| formula | space group | case | method | result |
|---|---|---|---|---|
| SnTeSe | P3m1, trigonal | periodic 3/3 multilayer | HSE06+D3(BJ) | calculated VBM–CBM gap 0.00 eV |
| SrH2S2 | - | sheet, two layers, parallel, H over Sr | r²SCAN+D3(BJ) | interlayer binding energy of the bilayer 0.166 J/m² |